Simulation summary

crystal  symmetry  case  functional  density of states within about 0.4 eV of the Fermi level [states/eV per atom]
SnIn3Zn4Ba2  No. 115  Li on the Zn site (site 2 of 3), substituted fraction x = 1/16  HSE12  0.342